Simulation summary

formula  space group  case  method  remark  result
monoclinic HfO2  P21/c  Cr on Hf's site, net spin 1 μB at charge +1 and 2 μB at charge 0  DD-r²SCAN  -  mass-weighted lattice relaxation ΔQ between the +1 and 0 charge states 3.17 amu^½ Å; largest atom displacement on changing charge state, +1/0 0.22 Å
4H-SiC  P63mc  vanadium (V, which isn't a vacancy) on Si's site, on the quasi-cubic site of Si, net spin 1 μB at charge 0 and 2 μB at charge -1  DD-r²SCAN  -  mass-weighted lattice relaxation ΔQ between the 0 and -1 charge states 0.61 amu^½ Å; largest atom displacement on changing charge state, 0/-1 0.07 Å
beta-trisilicon tetranitride  -  Pb_Si defect, total spin moment of 0 μB in the 0 charge state and 1 μB in the -1 charge state  DD-r²SCAN  one charge is never the lowest (negative U)  mass-weighted lattice relaxation ΔQ between the 0 and -1 charge states 1.68 amu^½ Å; largest atom displacement on changing charge state, 0/-1 0.17 Å
α-quartz silicon dioxide  -  P_O defect, total magnetization (μB): 1 for q = +2, 2 for q = +1, metastable minimum for q = +2  HISS  it has rearranged away from the named sites; the spin is unsure  mass-weighted lattice relaxation ΔQ between the +2 and +1 charge states 8.48 amu^½ Å; largest atom displacement on changing charge state, +2/+1 0.65 Å
wurtzite gallium(III) nitride  -  Ir_Ga defect, total spin moment of 0 μB in the +2 charge state and 1 μB in the +1 charge state  HSE06  -  mass-weighted lattice relaxation ΔQ between the +2 and +1 charge states 1.64 amu^½ Å; largest atom displacement on changing charge state, +2/+1 0.13 Å
elemental silicon-I  -  Se_Si-Se_Si pair, total spin moment of 1 μB in the +1 charge state and 0 μB in the 0 charge state  DD-r²SCAN  -  mass-weighted lattice relaxation ΔQ between the +1 and 0 charge states 0.49 amu^½ Å; largest atom displacement on changing charge state, +1/0 0.02 Å
indium gallium zinc oxide  P2/m, No. 10  Pt_Ga defect, cation-ordered structure, total magnetic moment 1 μB for q = +2 and 0 μB for q = +1  HSE06  -  mass-weighted lattice relaxation ΔQ between the +2 and +1 charge states 2.91 amu^½ Å; largest atom displacement on changing charge state, +2/+1 0.13 Å